[SevenNet-l3i5 (machine-learned potential)] MnCoZn2 [I4/mmm] (remark: doubtful: it relaxed to a cell whose proportions differ from the given one's by over 8%): V/N = 12.8 A^3/atom
[vdW-DF2] orthorhombic beryllium silicon nitride [#33], Bi_{Si}, substitution level 1/16: net magnetic moment of the simulation cell (spin only) = 0.999 Bohr magnetons, highest spin magnetic moment among all atomic sites = 0.170 Bohr magnetons
[PET-OMat-S (machine-learned potential)] La₂Rh₃PtP₄ [#21], Fe_{Rh} (4-fold site), substitution level 1/9: substitution energy = 0.46 eV
[WC] Mg3Y3CuZnGa [P3], neutral Ga interstitial, 27-atom cell: density of states N(E) averaged over approximately EF ± 0.4 eV = 0.631 states/eV per atom
[hybrid DFT (HSE06)] La₆PtSe₃S₂ [#2], neutral Pt_{La} (next to 2 Pt, 1 S and 3 Se), calculated in a cell of 36 atoms: density of states N(E) averaged over approximately EF ± 0.4 eV = 0.414 states/eV per atom
[r2SCAN+D3(BJ)-ATM] Sr₂InSn [#11], La_{Sr} (next to 4 In and 3 Sn), substitution level 1/16: density of states N(E) averaged over approximately EF ± 0.4 eV = 0.474 states/eV per atom
[BEEF-vdW] ordered Mg₂.₅Zn₀.₅Ag [#55], Cd_{Zn}, substitution level 1/4: density of states N(E) averaged over approximately EF ± 0.4 eV = 0.298 states/eV per atom
[DFT (LDA)] BaAl2Ge2 [I4/mmm], (101) surface, 4.0 Å film: work function φ = 4.18 eV
[PET-OMat-S (machine-learned potential)] Ca₃NiAl₃Si₂(101̄0) surface [#189], t_film = 5.9 Å: surface energy = 1.07 J/m²
[hybrid DFT (HSE06)] Rb₂Hg₂SnI₄(101) surface [#139], t_film = 6.3 Å: calculated VBM–CBM gap = 1.54 eV
[EAM (force field)] Mg2Au2Ag3 [C2/m], (100) surface, 8.8 Å film: surface energy = 0.70 J/m²
[DFT-PBEsol] NaBaHgSb [#216], neutral Na_{Ba}, calculated in a cell of 32 atoms: calculated largest energy gap near the Fermi level = 0.575 eV, calculated HOMO-LUMO gap = 0.000 eV
[hybrid DFT (HSE06)] Hf₂N₂Se(100) surface [#71], t_film = 3.6 Å: ionization potential = 5.63 eV
[BEEF-vdW] MgCd₄S₂Te₃(112̄0) surface [#160], t_film = 8.8 Å: CBM depth below vacuum = 4.25 eV
[DFT-PBEsol] Fe₂Co [#139], Mn_{Co}, substitution level 1/9: substitution energy = 0.57 eV
[r2SCAN+D3(BJ)-ATM] Ti₄GaC₂Se(112̄0) surface [#187], t_film = 7.8 Å: surface energy = 2.39 J/m²
[HSE03] Sr₂CaPt₄Ga₃ [#21], Au_{Pt} (site 3 of 3), substitution level 1/12: density of states N(E) averaged over approximately EF ± 0.4 eV = 0.408 states/eV per atom
[DFT-PBEsol] Ga3Al4N7 [R-3m]: bulk elastic modulus = 251 GPa
[DFT-PBEsol] HgZn3STe3 [Amm2], (010) surface, 17.0 Å film: CBM depth below vacuum = 4.89 eV
[HSE12s] layered hexagonal MgMoN₂: calculated largest energy gap near the Fermi level = 1.143 eV, calculated HOMO-LUMO gap = 1.143 eV
[DFT (LDA)] Cd2Zn3S2Se3 [R3m] (remark: doubtful: it includes the strain energy of another functional's geometry): formation energy per atom = -0.64 eV atom⁻¹
[DFT-PBEsol] CdGa₂Se₂Te₂ [#5], As_{Te}, substitution level 1/10: net magnetic moment of the simulation cell (spin only) = 0.926 Bohr magnetons, highest spin magnetic moment among all atomic sites = 0.251 Bohr magnetons
[DFT-PBEsol] U₂Ni₂In(100) surface [#127], t_film = 3.7 Å: total magnetic moment per atom = 0.69 μ_B/atom
[MACE-MPA-0 (machine-learned potential)] Hf2TiInC [P4/mmm], neutral C vacancy, 30-atom cell, from the pure elements: E_f = 2.04 eV